Calculated properties

According to scalar-relativistic CCSD(T), the carbon–fluorine neutral-atom pair in isolation (lowest-energy electronic solution found, head-on encounter, energy as E$_{CM}$) (remark: not checked against measurements) has a r$_{min}$ at 1 eV of 0.935 Å, a r$_{min}$ at 3 eV of 0.904 Å, a r$_{min}$ at 10 eV of 0.830 Å, a r$_{min}$ at 30 eV of 0.716 Å, a r$_{min}$ at 100 eV of 0.558 Å and a r$_{min}$ at 300 eV of 0.4011 Å. According to scalar-relativistic LDA, the iron–arsenic neutral-atom pair in isolation (lowest-energy electronic solution found, head-on encounter, energy as E$_{CM}$) (remark: not checked against measurements) has a r$_{min}$ at 1000 eV of 0.548 Å and a r$_{min}$ at 3000 eV of 0.3862 Å. At the scalar-relativistic ωB97M-V level, an isolated pair of neutral He and Al atoms (lowest electronic state found, head-on collision, by centre-of-mass energy) (remark: not checked against measurements) shows a r$_{min}$ at 1 eV of 1.693 Å, a r$_{min}$ at 3 eV of 1.319 Å, a r$_{min}$ at 10 eV of 1.006 Å, a r$_{min}$ at 30 eV of 0.765 Å, a r$_{min}$ at 100 eV of 0.515 Å and a r$_{min}$ at 300 eV of 0.3011 Å. According to scalar-relativistic r2SCAN, the selenium–niobium neutral-atom pair in isolation (lowest-energy electronic solution found, head-on encounter, energy as E$_{CM}$) (remark: not checked against measurements) has a r$_{min}$ at 1 eV of 1.767 Å, a r$_{min}$ at 3 eV of 1.712 Å, a r$_{min}$ at 10 eV of 1.584 Å, a r$_{min}$ at 30 eV of 1.392 Å, a r$_{min}$ at 100 eV of 1.124 Å and a r$_{min}$ at 300 eV of 0.867 Å.